First-principles data

formula & system & functional & remark & ¹⁷O QCC (C_Q) [MHz] \\
\hline
amorphous InGaZnO$_4$ quenched at 3 K/ps & O atom (bonded to 1 In and 3 Zn at 1.96 to 2.13 Å), defect-free, quenched sample 7 & HSE06 on r2SCAN geometries & such values missed their lab check; a learned potential made the glass & -2.27 \\